Calculated properties

Q: What does PET-OMat-S (machine-learned potential) give for rhombohedral Al5PBi2Sb2 (R3m) (+0.8% biaxial strain in the (0001) plane)?
A: The wavenumber of the lowest-lying optical phonon at the Brillouin zone centre (negative if imaginary) is 29.72 cm-1.

Task: estimate the r2SCAN result for ScInTeS5 (P1).
Answer: wavenumber of the lowest-lying optical phonon at the Brillouin zone centre (negative if imaginary) 49.45 cm-1, average high-frequency dielectric constant 5.867 and static refractive index n(0) averaged over directions 2.422

Q: What does MACE-MPA-0 (machine-learned potential) give for tetragonal Cs2WOCl5 (I4mm)?
A: The wavenumber of the lowest-lying optical phonon at the Brillouin zone centre (negative if imaginary) is -25.11 cm-1.

Task: estimate the PBEsol result for orthorhombic SiGeO4 (P2_12_12).
Answer: wavenumber of the lowest-lying optical phonon at the Brillouin zone centre (negative if imaginary) 233.2 cm-1, lattice thermal conductivity at room temperature, averaged over x, y and z 26.48 W/m-K and directionally averaged lattice thermal conductivity at room temperature without isotope scattering 27.42 W/m-K

Q: What does LDA give for IrPtSn4 (P4/mmm)?
A: The wavenumber of the lowest-lying optical phonon at the Brillouin zone centre (negative if imaginary) is 89.59 cm-1.

Q: What does HSE06 give for MgCdPt2In2 (P-4m2)?
A: The wavenumber of the lowest-lying optical phonon at the Brillouin zone centre (negative if imaginary) is 74.36 cm-1.

Task: estimate the r2SCAN result for VCo3Si4 (R3).
Answer: wavenumber of the lowest-lying optical phonon at the Brillouin zone centre (negative if imaginary) 140.7 cm-1

Task: estimate the r2SCAN result for rhombohedral BiFeO3 (R3c) (+2% biaxial strain in the (10-10) plane).
Answer: wavenumber of the lowest-lying optical phonon at the Brillouin zone centre (negative if imaginary) 70.64 cm-1

Q: What does PET-OMat-S (machine-learned potential) give for hexagonal YAlSn (P-6m2)?
A: The wavenumber of the lowest-lying optical phonon at the Brillouin zone centre (negative if imaginary) is -71.40 cm-1.

Task: estimate the PET-OMat-S (machine-learned potential) result for trigonal Au3Ga2 (P-3m1).
Answer: wavenumber of the lowest-lying optical phonon at the Brillouin zone centre (negative if imaginary) 28.67 cm-1

Task: estimate the r2SCAN result for orthorhombic KYLuF7 (Amm2).
Answer: wavenumber of the lowest-lying optical phonon at the Brillouin zone centre (negative if imaginary) 32.91 cm-1, average high-frequency dielectric constant 2.089 and static refractive index n(0) averaged over directions 1.445

Q: What does PET-OMat-S (machine-learned potential) give for C16 Zr2Ni (I4/mcm) (+0.75% uniaxial strain along [110])?
A: The wavenumber of the lowest-lying optical phonon at the Brillouin zone centre (negative if imaginary) is 101.9 cm-1.

Q: What does r2SCAN give for cubic Ti3MgC (Pm-3m) (on the lattice of Ti3AlC)?
A: The wavenumber of the lowest-lying optical phonon at the Brillouin zone centre (negative if imaginary) is 228.2 cm-1.

Q: What does r2SCAN give for trigonal InGaPSb (P3m1)?
A: The wavenumber of the lowest-lying optical phonon at the Brillouin zone centre (negative if imaginary) is 47.66 cm-1.

Task: estimate the PET-MAD-S 1.6 (machine-learned potential) result for tetragonal K3AuI2 (I4/mmm).
Answer: wavenumber of the lowest-lying optical phonon at the Brillouin zone centre (negative if imaginary) 21.78 cm-1

Q: What does SevenNet-l3i5 (machine-learned potential) give for cubic MnFe7 (Fm-3m) (on the lattice of MnNi7)?
A: The wavenumber of the lowest-lying optical phonon at the Brillouin zone centre (negative if imaginary) is -91.14 cm-1.

Q: What does r2SCAN give for tetragonal Mg4P2O (I4/mmm)?
A: The wavenumber of the lowest-lying optical phonon at the Brillouin zone centre (negative if imaginary) is 122.0 cm-1.

Q: What does r2SCAN give for V3Cr2W7 (Immm) (+1.2% biaxial strain in the (100) plane)?
A: The wavenumber of the lowest-lying optical phonon at the Brillouin zone centre (negative if imaginary) is 118.5 cm-1.

Q: What does PBEsol give for In3Al2GaSb6 (P31m) (-0.75% biaxial strain in the (0001) plane)?
A: The wavenumber of the lowest-lying optical phonon at the Brillouin zone centre (negative if imaginary) is 31.82 cm-1.

Q: What does PET-OMat-S+D3(BJ) (machine-learned potential) give for monoclinic Nb2AsP (Pc) (+5.4% shear strain between [100] and [010])?
A: The wavenumber of the lowest-lying optical phonon at the Brillouin zone centre (negative if imaginary) is 130.7 cm-1.

Q: What does PET-OMat-S (machine-learned potential) give for Hf2Nb2CN3 (Pmm2)?
A: The wavenumber of the lowest-lying optical phonon at the Brillouin zone centre (negative if imaginary) is -97.34 cm-1.

Task: estimate the r2SCAN result for monoclinic CaMg5Se6 (C2/m) (-0.5% biaxial strain in the (100) plane).
Answer: wavenumber of the lowest-lying optical phonon at the Brillouin zone centre (negative if imaginary) 96.39 cm-1, average high-frequency dielectric constant 5.692 and static refractive index n(0) averaged over directions 2.386

Q: What does r2SCAN give for Cd4Hg2S3TeSe2 (Cm) (-1.2% biaxial strain in the (001) plane)?
A: The wavenumber of the lowest-lying optical phonon at the Brillouin zone centre (negative if imaginary) is 20.33 cm-1.

Q: What does r2SCAN give for trigonal AcCuTeO6 (P312) (+3.6% shear strain between [11-20] and [0001])?
A: The wavenumber of the lowest-lying optical phonon at the Brillouin zone centre (negative if imaginary) is 86.96 cm-1.

Task: estimate the PET-OMat-S (machine-learned potential) result for L21 TaCo2Ga (-3.6% biaxial strain in the (001) plane, other dimensions held).
Answer: wavenumber of the lowest-lying optical phonon at the Brillouin zone centre (negative if imaginary) 188.8 cm-1

Q: What does PBEsol give for tetragonal BaScGaTe4 (P-42m)?
A: The wavenumber of the lowest-lying optical phonon at the Brillouin zone centre (negative if imaginary) is 25.13 cm-1, the average high-frequency dielectric constant is 8.203, the static refractive index n(0) averaged over directions is 2.864 and the birefringence (ne − no) is 0.320.

Task: estimate the GFN1-xTB (tight binding) result for orthorhombic Al4PAs3 (Pmm2).
Answer: wavenumber of the lowest-lying optical phonon at the Brillouin zone centre (negative if imaginary) 57.55 cm-1

Q: What does r2SCAN give for tetragonal BaLa3Zn2 (P4mm)?
A: The wavenumber of the lowest-lying optical phonon at the Brillouin zone centre (negative if imaginary) is 33.08 cm-1.

Q: What does SevenNet-l3i5 (machine-learned potential) give for tetragonal Ni2AuIn (P4/mmm)?
A: The wavenumber of the lowest-lying optical phonon at the Brillouin zone centre (negative if imaginary) is 88.52 cm-1.

Q: What does r2SCAN give for KLaPbF6 (P3)?
A: The wavenumber of the lowest-lying optical phonon at the Brillouin zone centre (negative if imaginary) is 16.19 cm-1, the average high-frequency dielectric constant is 2.738, the static refractive index n(0) averaged over directions is 1.655 and the birefringence (ne − no) is 0.034.

Q: What does r2SCAN give for RbPtO6I (P312)?
A: The wavenumber of the lowest-lying optical phonon at the Brillouin zone centre (negative if imaginary) is 68.95 cm-1, the average high-frequency dielectric constant is 3.701, the static refractive index n(0) averaged over directions is 1.924 and the birefringence (ne − no) is -0.522.

Task: estimate the PBEsol result for SbTe5 (P2/m) (+3% biaxial strain in the (001) plane).
Answer: wavenumber of the lowest-lying optical phonon at the Brillouin zone centre (negative if imaginary) -31.86 cm-1